Computed values

formula & functional & remark & result \\
\hline
tetragonal tantalum dioxide (100) deposited on tin selenide (111) (Cmcm) & r2SCAN+rVV10 & this method failed a lab check: work of separation & work of separation W_sep 0.574 J m-2 \\
cubic scandium monoselenide (100) on orthorhombic antimony trisulfide (101), fit 2 & r2SCAN+rVV10 with HSE06 band edges & this method failed a lab check: a barrier's change between two metals on one substrate & Schottky barrier Φ_n 0.190 eV; Schottky barrier Φ_p 1.59 eV \\